transition-state theory on rev-vdW-DF2//r2SCAN+rVV10 predicts that the reaction Cl* + aniline → NHPh* + HCl on m-HfO2(-111) with surface chlorine in both bridging (6.9 nm⁻²) and terminal (2.3 nm⁻²) positions (A = 1.31 nm², P = 10 Pa) (remark: this method missed its lab check on sticking probabilities; a lower path may exist; includes the strain of a crowded layer; the saddle may be that of another motion) has a log10 of the net rate per site in s⁻¹, ignoring competing reactions (150 °C) of -13.2, a log10 of the net rate per site in s⁻¹, ignoring competing reactions (250 °C) of -11.0, a log10 of the net rate per site in s⁻¹, ignoring competing reactions (350 °C) of -9.5 and a log10 of the net rate per site in s⁻¹, ignoring competing reactions (450 °C) of -8.4.

transition-state theory on rev-vdW-DF2//r2SCAN+rVV10 predicts that the reaction [C5HF6O2]* + Mo(CO)6 → [C5HF6O2]Mo(CO)5* + CO at a full inhibitor layer of hexafluoroacetylacetone (enol) (bound by Hhfac → C5HO2F6* + ½ H2; 2.8 per nm²), less one molecule per cell, on clean TiN (100) facet (A = 1.78 nm², P = 10 Pa) (remark: not checked against measurements; from a constrained structure, not a true saddle; its electronic state is in doubt; the final products' energy is unknown; with estimated vibrations) has a log10 of the net rate per site in s⁻¹, ignoring competing reactions (150 °C) of -35.9, a log10 of the net rate per site in s⁻¹, ignoring competing reactions (250 °C) of -29.4 and a log10 of the net rate per site in s⁻¹, ignoring competing reactions (350 °C) of -25.0.

transition-state theory on rev-vdW-DF2//r2SCAN+rVV10 predicts that the reaction Hf(MeCp)2Me2 → C14H19Hf* + H* (by C-H scission; Hf(MeCp)2Me2 = dimethylbis(methylcyclopentadienyl)hafnium) at a full inhibitor layer of butanethiol (bound by BuSH → C4H9S* + ½ H2; 6.1 per nm²) on bare Cu(111) (1.48 nm² cell, gas at 10 Pa) (remark: not checked against measurements; a surface atom is drawn up, over an unknown barrier; from a constrained structure, not a true saddle; the final products' energy is unknown; with estimated vibrations) has a log10 of the net rate per site in s⁻¹, ignoring competing reactions (150 °C) of -42.4, a log10 of the net rate per site in s⁻¹, ignoring competing reactions (250 °C) of -34.4 and a log10 of the net rate per site in s⁻¹, ignoring competing reactions (350 °C) of -29.0.

transition-state theory on optB88-vdW//r2SCAN+rVV10 predicts that the reaction RuEt(CO)2* + H2 → RuH(CO)2* + C2H6 on hydroxylated monoclinic ZrO2(-111), with 4.5 bridging OH per nm², carrying the product of O-H* + RuCpEt(CO)2 → O-RuEt(CO)2* + CpH (A = 1.33 nm², P = 10 Pa) (remark: not checked against measurements; a higher saddle may lie on the way; the reference surface relaxed to a lower form) has a log10 of the net rate per site in s⁻¹, ignoring competing reactions (150 °C) of -6.4, a log10 of the net rate per site in s⁻¹, ignoring competing reactions (250 °C) of -4.8, a log10 of the net rate per site in s⁻¹, ignoring competing reactions (350 °C) of -3.7 and a log10 of the net rate per site in s⁻¹, ignoring competing reactions (450 °C) of -2.9.

transition-state theory on ωB97M-V//r2SCAN+rVV10 gives the reaction [C8H18O3P]* + Mo(CO)6 → [C8H18O3P]Mo(CO)5* + CO at a full inhibitor layer of octylphosphonic acid (bound by OctPO3H2 + NH2* → PC8H18O3* + NH3; 4.3 per nm²) on amorphous Si3N4 surface with 4.3 NH2 nm⁻² and 4.3 NH nm⁻² (A = 1.16 nm², P = 10 Pa) (remark: not checked against measurements; from a constrained structure, not a true saddle; its edge-sharing tetrahedra may be unusually reactive; one patch of a glass that a learned potential made; the final products' energy is unknown; the slab has a lower form; with estimated vibrations) a log10 of the net rate per site in s⁻¹, ignoring competing reactions (150 °C) of -46.2, a log10 of the net rate per site in s⁻¹, ignoring competing reactions (250 °C) of -37.4 and a log10 of the net rate per site in s⁻¹, ignoring competing reactions (350 °C) of -31.5.

transition-state theory on optB88-vdW//r2SCAN+rVV10 predicts that the reaction O-H* + Si(nPr)Cl3 → O-Si(nPr)Cl2* + HCl (Si(nPr)Cl3 = trichloro(propyl)silane) on amorphous Al2O3 surface with an OH density of 7.2 nm⁻² (A = 1.11 nm², P = 10 Pa) (remark: r2SCAN+rVV10 missed its lab check on sticking probabilities; a lower path may exist; an adduct forms first, over the path's highest saddle; includes a surface proton's move; one patch of a glass that a learned potential made; other bonds change too; the slab has a lower form) has a log10 of the net rate per site in s⁻¹, ignoring competing reactions (150 °C) of 4.2, a log10 of the net rate per site in s⁻¹, ignoring competing reactions (250 °C) of 3.4, a log10 of the net rate per site in s⁻¹, ignoring competing reactions (350 °C) of 2.6 and a log10 of the net rate per site in s⁻¹, ignoring competing reactions (450 °C) of 2.0.

transition-state theory on optB88-vdW//r2SCAN+rVV10 predicts that the reaction C6H9* + H2 → hexyne + H* at a full inhibitor layer of 3-hexyne (bound by hexyne → C6H9* + ½ H2; 3.0 per nm²) on bare Pt(111) (1.67 nm² cell, gas at 10 Pa) (remark: r2SCAN+rVV10 missed its lab check on layers' densities and losses; the loss may only thin the layer) has a log10 of the net rate per site in s⁻¹, ignoring competing reactions (150 °C) of -6.5, a log10 of the net rate per site in s⁻¹, ignoring competing reactions (250 °C) of -4.7, a log10 of the net rate per site in s⁻¹, ignoring competing reactions (350 °C) of -3.4 and a log10 of the net rate per site in s⁻¹, ignoring competing reactions (450 °C) of -2.5.

transition-state theory on rev-vdW-DF2//r2SCAN+rVV10 predicts that the reaction [C5H4N]H* + Hf(NMe2)4 → [C5H4N]Hf(NMe2)3* + HNMe2 (Hf(NMe2)4 = tetrakis(dimethylamido)hafnium) at a full inhibitor layer of pyridine (bound by pyridine → C5H4N* + H*; 2.0 per nm²) on amorphous MoO3 with 4.1 OH/nm² (model of the native oxide on Mo) (A = 1.46 nm², P = 10 Pa) (remark: not checked against measurements; a structure isn't fully relaxed; from a constrained structure, not a true saddle; its electronic state is in doubt; one patch of a glass that a learned potential made; with estimated vibrations) has a log10 of the net rate per site in s⁻¹, ignoring competing reactions (150 °C) of 3.7, a log10 of the net rate per site in s⁻¹, ignoring competing reactions (250 °C) of 2.5 and a log10 of the net rate per site in s⁻¹, ignoring competing reactions (350 °C) of 1.5.

transition-state theory on optB88-vdW//r2SCAN+rVV10 gives the reaction InCp → C5H4In* + H* (by C-H scission; InCp = (cyclopentadienyl)indium) at a full inhibitor layer of butanethiol (bound by BuSH → C4H9S* + ½ H2; 5.9 per nm²) on Mo(110) (clean surface) (A = 1.54 nm², P = 10 Pa) (remark: not checked against measurements; from a constrained structure, not a true saddle; the inhibitors move aside, over an unknown barrier; the top may be a constrained point on the way into the layer; with estimated vibrations) a log10 of the net rate per site in s⁻¹, ignoring competing reactions (150 °C) of -35.8, a log10 of the net rate per site in s⁻¹, ignoring competing reactions (250 °C) of -29.0 and a log10 of the net rate per site in s⁻¹, ignoring competing reactions (350 °C) of -24.3.

transition-state theory on r2SCAN+rVV10 predicts that the reaction [C6H6N]* + HfCpCl3 → Cl* + [C6H6N]Hf(C5H5)Cl2* (HfCpCl3 = trichloro(cyclopentadienyl)hafnium) at a full inhibitor layer of aniline (bound by aniline → C6H6N* + ½ H2; 2.7 per nm²) on W(110) (clean surface) (A = 1.48 nm², P = 10 Pa) (remark: not checked against measurements; an unconfirmed saddle; the product can fall back, so it assumes a further step that takes 1 s; with estimated vibrations) has a log10 of the net rate per site in s⁻¹, ignoring competing reactions (150 °C) of -4.2, a log10 of the net rate per site in s⁻¹, ignoring competing reactions (250 °C) of -6.3 and a log10 of the net rate per site in s⁻¹, ignoring competing reactions (350 °C) of -7.6.

transition-state theory on r2SCAN+rVV10 predicts that the reaction O-H* + Ru(EtCp)2 → O-Ru(EtCp)* + EtCpH (Ru(EtCp)2 = bis(ethylcyclopentadienyl)ruthenium) at a full inhibitor layer of (dimethylamino)trimethylsilane (bound by SiMe3(NMe2) + H* → SiC3H9* + C2H7N; 2.3 per nm²), less one molecule per cell, on hydroxylated rutile SnO2(110) (4.7 terminal and 4.7 bridging OH per nm²) (A = 1.29 nm², P = 10 Pa) (remark: not checked against measurements; from a constrained structure, not a true saddle; sensitive to the slab's thickness; the product can fall back, so it assumes a further step that takes 1 s; with estimated vibrations) has a log10 of the net rate per site in s⁻¹, ignoring competing reactions (150 °C) of -19.0, a log10 of the net rate per site in s⁻¹, ignoring competing reactions (250 °C) of -15.8 and a log10 of the net rate per site in s⁻¹, ignoring competing reactions (350 °C) of -12.6.

transition-state theory on r2SCAN+rVV10 predicts that the reaction O-H* + MoCl5 → O-MoCl4* + HCl at a full inhibitor layer of acetic acid (bound by AcOH + OH* → C2H3O2* + H2O; 3.4 per nm²) on a-WO3 surface (4.1 OH nm⁻²) representing the native oxide of tungsten (A = 1.46 nm², P = 10 Pa) (remark: not checked against measurements; a product has no bond to the surface, and might desorb; a surface atom is drawn up, over an unknown barrier; an unconfirmed saddle; may be too low, as electrons probably enter the slab's coarsely sampled conduction band; one patch of a glass that a learned potential made; with estimated vibrations) has a log10 of the net rate per site in s⁻¹, ignoring competing reactions (250 °C) of -7.0, a log10 of the net rate per site in s⁻¹, ignoring competing reactions (400 °C) of -5.5 and a log10 of the net rate per site in s⁻¹, ignoring competing reactions (550 °C) of -4.5.